Computed values

Within PET-OMat-S (machine-learned potential), Pb2Si3 (C2/m) is found to have a polycrystalline shear modulus in the Voigt-Reuss-Hill approximation of 24.78 GPa, an E_Hill of 63.70 GPa, a Poisson's ratio (Voigt–Reuss–Hill average) of 0.285, a longitudinal acoustic velocity (polycrystalline average) of 3.715 km/s, an isotropic aggregate VS of 2.036 km/s and a θD from elastic constants of 223.4 K.

CLaN2O2Y (P3m1) was studied in SevenNet-l3i5 (machine-learned potential), where its polycrystalline shear modulus in the Voigt-Reuss-Hill approximation equals 28.56 GPa, its E_Hill equals 78.84 GPa, its c11 equals 153.9 GPa, its c12 equals 77.99 GPa, its c13 equals 82.97 GPa and its c33 equals 199.4 GPa.

Within PET-OMAD-S (machine-learned potential), β-tellurium(VI) oxide is found to have a polycrystalline shear modulus in the Voigt-Reuss-Hill approximation of 82.14 GPa, an E_Hill of 188.4 GPa, a c11 of 173.2 GPa, a c12 of -6.70 GPa, a c13 of 75.49 GPa and a c33 of 218.0 GPa.

Within PET-OMat-S (machine-learned potential), Cd2HgS4Zn (P-42m) is found to have a polycrystalline shear modulus in the Voigt-Reuss-Hill approximation of 20.88 GPa, an E_Hill of 55.66 GPa, a frequency of the highest optical mode at Γ in the computed cell of 280.0 cm⁻¹, an energy relative to the composition-weighted average of Cd3HgS4 and Zn3HgS4 in their P-43m forms of 4.805 meV per atom, a Poisson's ratio (Voigt–Reuss–Hill average) of 0.333 and a longitudinal acoustic velocity (polycrystalline average) of 4.007 km/s.